formula; symmetry; system; theory; remark; ⟨d(C–C)⟩ over 2 C neighbors of the defect C [Å]; net integrated spin magnetization [μB]
C; Fd-3m; germanium–carbon defect pair (Ge_C–C_i), charge state -2, Cs symmetry; DFT (r2SCAN); the defect has a further local mode, which wasn't calculated; 1.348; 0